rocksalt NpS; r2SCAN meta-GGA (remark: doubtful; without LO-TO splitting); highest-frequency Γ mode without LO–TO splitting: 272 cm^-1
BaPbO2 [P4/mmm]; HISS (remark: without LO-TO splitting); highest-frequency Γ mode without LO–TO splitting: 285 cm^-1
Hf10PdPt [C2/m]; PET-OMAD-S (machine-learned potential) (remark: without LO-TO splitting); highest-frequency Γ mode without LO–TO splitting: 149 cm^-1
K3AgH4 [Imm2]; PET-OMat-S (machine-learned potential) (remark: without LO-TO splitting); highest-frequency Γ mode without LO–TO splitting: 1347 cm^-1